Calculated properties

DFT (r2SCAN) run on Mo₂Ru₃Ni (112̄0) (#187), 4.1 Å thick film finished: density of states within about 0.2 eV of the Fermi level = 0.935 states/eV per atom, spin polarisation near the Fermi level = -14.44 %, largest spin moment on one atom = 0.799 μB
r²SCAN+D3(BJ) run on TaSn₃S₄Se₄ (#6), two-dimensional crystal, 1L nanosheet (remark: doubtful) finished: density of states within about 0.2 eV of the Fermi level = 0.227 states/eV per atom
hybrid DFT (HSE06) run on CaPd₂Sb (001) (#62), 9.1 Å thick film finished: density of states within about 0.2 eV of the Fermi level = 0.342 states/eV per atom
vdW-DF3-opt1 run on NbRu2NiAl2 (Amm2) finished: density of states within about 0.2 eV of the Fermi level = 0.634 states/eV per atom
r²SCAN+D3(BJ) run on ZrPt7Ge2 (I4/mmm), (100) surface, 8.0 Å film finished: density of states within about 0.2 eV of the Fermi level = 0.425 states/eV per atom
hybrid DFT (HSE06) run on Ba₄Sr₂Ca₃ (010) (#12), 4.7 Å thick film (remark: doubtful) finished: density of states within about 0.2 eV of the Fermi level = 1.389 states/eV per atom
hybrid DFT (HSE06) run on Co₂Pt₂NiAl (010) (#12), 5.5 Å thick film (remark: doubtful: the cells may be in different spin or electronic states, so their differences needn't come from the stated change) finished: density of states within about 0.2 eV of the Fermi level = 0.276 states/eV per atom, spin polarisation near the Fermi level = 15.89 %, largest spin moment on one atom = 2.317 μB
DFT (PBEsol) run on LaPdMnGe2 (I-4m2), (100) surface, 4.2 Å film finished: density of states within about 0.2 eV of the Fermi level = 0.874 states/eV per atom, spin polarisation near the Fermi level = -14.65 %, largest spin moment on one atom = 3.326 μB
DFT (LDA) run on TiMo3 (P21/m) finished: density of states within about 0.2 eV of the Fermi level = 0.641 states/eV per atom
DFT (PBEsol) run on Pt₄Sn (100) (#87), 9.4 Å thick film finished: density of states within about 0.2 eV of the Fermi level = 0.808 states/eV per atom
hybrid DFT (HSE06) run on BaPdGe3, (100) film, about 9 Å thick, with Pt for the outermost Pd (remark: doubtful) finished: density of states within about 0.2 eV of the Fermi level = 0.324 states/eV per atom
DFT (LDA) run on CaLa₂Te₃ (#164) finished: density of states within about 0.2 eV of the Fermi level = 0.403 states/eV per atom